Calculated properties

## Ba2ZnAsN [P21/m]
r²SCAN+rVV10 results
volume: 25.7 Å³/atom